Computed values

| Compound | Space group | Case | observed | Method | Remark | Surface formation energy [J m⁻²] |
|---|---|---|---|---|---|---|
| orthorhombic Al5P3As2 | Imm2 | (100) facet, slab thickness = 3.9 Å | - | GGA-PBEsol | - | 0.75 |
| NaCl-type ScBi | - | (001) facet, slab thickness = 14.9 Å | - | PET-OMat-S (machine-learned potential) | - | 0.47 |
| Li2Mg4CoAu | R-3m | (11-20) surface, 9.0 Å film | - | PET-MAD-S 1.6 (machine-learned potential) | - | 1.00 |
| hexagonal In3Sr | P6_3/mmc | (0001) facet, slab thickness = 7.5 Å | - | WC | doubtful: it includes the strain energy of another functional's geometry | 0.58 |
| tetragonal Mo5As4 | I4/m | (110) facet, slab thickness = 13.5 Å | - | GGA-PBE | doubtful: it includes the strain energy of another functional's geometry | 0.95 |
| tetragonal La2GaAlO6 | I4/m | (100) facet, slab thickness = 10.8 Å | - | GGA-PBEsol | - | 1.22 |
| TiO2-II | - | (001) facet, slab thickness = 9.9 Å | TiO2 (rutile, P42/mnm): mean surface energy 2.2 J/m² (surface enthalpy) | Buckingham (force field) | - | 1.90 |
| L12 ScAl3 | - | (111) facet, slab thickness = 9.4 Å | - | r²SCAN | doubtful: it includes the strain energy of another functional's geometry | 1.35 |